First-principles data

Rb$_2$OsRe$_2$O$_{12}$ (I4$_1$/a); r2SCAN meta-GGA; static dielectric constant 4.3
Cs$_2$PoSeS (Cc); r2SCAN meta-GGA; static dielectric constant 12.4
PrLuO$_3$ perovskite; r2SCAN meta-GGA; static dielectric constant 25.5
ErSc$_3$O$_6$ (Ibca); r2SCAN meta-GGA; static dielectric constant 15.8
Be$_2$B$_3$P$_7$O$_{24}$ (P$\bar{4}$); r2SCAN+rVV10; static dielectric constant 3.8
PbCdF$_6$ (R$\bar{3}$); r2SCAN meta-GGA; static dielectric constant 6.9
Tl$_4$InBrCl$_4$ (R$\bar{3}$m); r2SCAN+rVV10; static dielectric constant 84.7
Sr$_2$Nb$_2$O$_7$ (Ima2); r2SCAN meta-GGA; static dielectric constant 61.6; vs experiment: Sr2Nb2O7 (Cmc21): static permittivity 42 (at 100 kHz)
KYO$_2$ (R$\bar{3}$m); r2SCAN meta-GGA; static dielectric constant 13.2
ZrSnS4 (P-3m1); r2SCAN+rVV10; static dielectric constant 21.3
h-BN (P63/mmc); r2SCAN+rVV10; static dielectric constant 5.3; vs experiment: static permittivity 4 (hexagonal, ceramic, at 1 MHz, hot-pressed)
PdGeS (Pca2$_1$); r2SCAN+rVV10; static dielectric constant 28.5
RbVB2O6 (Cc); r2SCAN meta-GGA; static dielectric constant 8.5
MoO$_3$·H$_2$O (P2$_1$/c); r2SCAN+rVV10; static dielectric constant 17.7
cubic K2SiF6 (Fm-3m); r2SCAN meta-GGA; static dielectric constant 4.9
Au$_3$TaTe$_4$ (P$\bar{4}$3m); DFT (PBEsol); static dielectric constant 11.7
LiBe$_2$GaS$_4$ (I$\bar{4}$2m); r2SCAN meta-GGA; static dielectric constant 7.6
Cs$_2$AgCl (P4/mmm); r2SCAN meta-GGA; static dielectric constant 8.8
Cs2LiInF6 (Fm-3m); r2SCAN meta-GGA; static dielectric constant 12.8
hexagonal Na$_3$Sb; r2SCAN meta-GGA; static dielectric constant 12.6
GaTeCl (Cmc2$_1$); r2SCAN+rVV10; static dielectric constant 8.8
NaLi$_2$F$_3$ (P$\bar{6}$2m); r2SCAN+rVV10; static dielectric constant 8.1
Cd$_2$Nb$_2$O$_7$ (Ima2); r2SCAN meta-GGA; static dielectric constant 288.8; vs experiment: Cd2Nb2O7 (Fd-3m): static permittivity 2115 (ceramic, 243 K)
HfAs$_2$O$_7$ (R$\bar{3}$); r2SCAN meta-GGA; static dielectric constant 9.9